Computed values

Crystal, Case, Method, Remark, Result
(101) twin boundary in the monoclinic phase of HfO2, -, DFT (r2SCAN), not checked against measurements, grain boundary energy 0.624 J/m²; excess volume per area 0.10 Å
"amorphous mixed oxide of indium, gallium and zinc in the atomic proportions 1:3:6", "O atom (bonded to 1 Ga and 2 Zn; to 2 Ga and 2 Zn without the defect; 1.87 Å from the defect) at interstitial H (charge -1; as a hydroxyl; nearest metals Ga at 2.3 Å, Zn at 2.4 Å, Zn at 2.5 Å, Zn at 2.6 Å and Zn at 2.6 Å)", DFT (r2SCAN), "not checked against measurements; a learned potential made the glass; metals trap two of the electrons, and in HSE06 such forms are almost never as stable as charge +1; includes a lasting rearrangement of the glass; without the cell's charged background, about 0.2 eV higher per unit of positive charge; with the core hole its sign may differ", initial-state O 1s binding-energy shift (relative to its element's mean in the defect-free film) -0.24 eV; initial-state O 1s binding-energy shift (relative to the same atom without the defect) -0.85 eV